r²SCAN gives Rb2(AsF6)F2 [C2/m, no. 12] an electron density of states mass of 28 m_e, an effective density of conduction states at 300 K of 3.8e+21 per cm³, a distance to the next conduction band of its spin of 2.88 eV, a distance to the conduction bottom of the other spin of 2.89 eV, a hole density of states mass of 24 m_e and an effective density of valence states at 300 K of 2.9e+21 per cm³. r²SCAN predicts that Ba2PdThO6 [Fm-3m, no. 225] has an electrons per atom (filled shells, Ba 5p) of 5.9, a band centre from the valence band top (filled shells, Ba 5p) of -11.22 eV, an electrons per atom (filled shells, Pd 4d) of 7.8, a band centre from the valence band top (filled shells, Pd 4d) of -3.27 eV, an electrons per atom (filled shells, Th 6d) of 1.7 and a band centre from the valence band top (filled shells, Th 6d) of -2.91 eV. r²SCAN gives YScGe [I4/mmm, no. 139] a log moment slope with log volume of 0.30 and a hydrostatic bulk modulus of 75.9 GPa. r²SCAN gives Li4PbSnO6 [C2, no. 5] a volume of 10.4 Å³ per atom. r²SCAN predicts that ScHfZr2P4 [P2/m, no. 10] has a shear modulus of 81.3 GPa, a Young's modulus of 203 GPa, a Poisson ratio of 0.25, a density of 5.99 g/cm³, a hydrostatic bulk modulus of 134 GPa and a universal anisotropy index of 1.1. r²SCAN predicts that IrPtZn6 [Fmmm] has a mean Bader basin volume (Ir) of 19.1 Å³, a mean Bader basin volume (Pt) of 19.1 Å³ and a mean Bader basin volume (Zn) of 12.3 Å³. r2SCAN+rVV10 predicts that C4H9Br2NO2Pb2 [P-1, no. 2] has an energy above hull of 130 meV/atom, a cohesive energy of 4.06 eV/atom, a density of 4.35 g/cm³ and a formation energy with spin-orbit coupling of -0.458 eV/atom. r²SCAN gives MoFeSi [F-43m] a permittivity at 633 nm (ε1) of 0.17 and a permittivity at 633 nm (ε2) of 51. r²SCAN predicts that NiCoPd2Te6 [R3, no. 146] has a field gradient Vzz (Ni) of 0.28 ×10²¹ V/m², a field gradient's asymmetry (Ni) of 0.00, a quadrupole coupling size (Ni) of 1.11 MHz, a highest NQR line (Ni) of 0.555 MHz, a field gradient Vzz (Co) of 0.41 ×10²¹ V/m² and a field gradient's asymmetry (Co) of 0.00. r²SCAN predicts that Ca2Rh5Ga2Sb [P4/mbm, no. 127] has an interband ε2 (3 eV) of 11 and an interband ε2 (5 eV) of 9.6. r2SCAN+rVV10 gives Cd(OH)2 [P-3m1] a mean Bader charge (Cd) of 1.36 e, a mean Bader charge (O) of -1.25 e and a mean Bader charge (H) of 0.57 e. r2SCAN+rVV10 shifted to the HSE06 gap gives CaSb4Te7 [P-3m1, no. 164] a computed onset above band gap of 0.14 eV, an onset of direct absorption at 10 per μm of 1.10 eV, a direct absorption at 589 nm of 73 per μm and an efficiency of an ideal solar cell 0.5 μm thick by direct absorption of 18.1 %. r²SCAN gives Ta5Nb6Mo [Cmmm] a computed band gap with spin-orbit coupling of 0.00 eV. r2SCAN+rVV10 shifted to the HSE06 gap gives AcBiAs2 [Pm] a refractive index at long wavelengths of 4.58, an electronic permittivity of 21.0, a refractive index at 589 nm of 4.65, a birefringence at long wavelengths of 1.591, a birefringence at 589 nm of 2.092 and an onset of direct absorption at 1 per μm of 0.62 eV. r²SCAN predicts that Zn4MnSe5 [P3m1] has an electrons per atom (filled shells, Zn 3d) of 10, a band centre from the valence band top (filled shells, Zn 3d) of -6.77 eV, an electrons per atom (filled shells, Mn 3d) of 5.3, a band centre from the valence band top (filled shells, Mn 3d) of -2.75 eV, an electrons per atom (filled shells, Se 4p) of 5.2 and a band centre from the valence band top (filled shells, Se 4p) of -2.83 eV. r²SCAN gives V2CrFe [P4/mmm, no. 123] a mean spins with what they induce (V) of 1.63 μB, a mean spins with what they induce (Cr) of 1.81 μB and a mean spins with what they induce (Fe) of 1.97 μB. r²SCAN gives ScTi3 [Pmm2] a mean Bader charge (Sc) of 1.06 e and a mean Bader charge (Ti) of -0.35 e. r2SCAN+rVV10 predicts that Hg2TcBr8 [C2/m] has a hole density of states mass of 5.4 m_e, an effective density of valence states at 300 K of 3.1e+20 per cm³ and a distance to the next valence band of its spin of 0.02 eV. r²SCAN predicts that Ba2SrIn2O6 [I4/mmm, no. 139] has a mean Bader charge (Ba) of 1.54 e, a mean Bader charge (Sr) of 1.61 e, a mean Bader charge (In) of 1.83 e and a mean Bader charge (O) of -1.39 e. r²SCAN predicts that PdPtCuSn [I-4m2, no. 119] has a nearest neighbours (Pd–Cu) of 2.76 Å, a nearest neighbours (Pd–Sn) of 2.76 Å and a nearest neighbours (Pt–Cu) of 2.76 Å. r²SCAN gives NdRh2Si2 [I4/mmm, no. 139] a nearest neighbours (Rh–Si) of 2.40 Å and a nearest neighbours (Nd–Si) of 3.16 Å. r²SCAN predicts that Ca2MgF6 [P4_2/mnm, no. 136] has a r2SCAN gap without the coupling of 7.64 eV. r²SCAN gives Zr5RuRh2 [Pbam, no. 55] a plasma frequency of 3.13 eV, a rms Fermi velocity of 2.86 ×10⁵ m/s, a resistivity times mean free path of 15.8 ×10⁻¹⁶ Ω m², a lowest plasma frequency of 2.32 eV, a highest plasma frequency of 3.58 eV and a resistivity times mean free path along best axis of 12.7 ×10⁻¹⁶ Ω m². r²SCAN gives Sr2ZnGa [P2_1/m, no. 11] a resistivity times mean free path along worst axis of 45.0 ×10⁻¹⁶ Ω m².